First-principles data

Calculations on the nearest metal to an H on metal at an O vacancy holding one H (charge -1; with two electrons trapped on metals) in low-density a-InGaZnO4 (ρ = 4.75 g/cm³) with HSE06 ΔSCF on r²SCAN geometries (remark: not checked against measurements; a learned potential made the glass; some sites may ionize in a larger cell; most sites are probably less stable than at charge +1) yield a 1σ spread of the Zn 2p core-level binding-energy shift over 4 sites where that atom is Zn of 0.52 eV.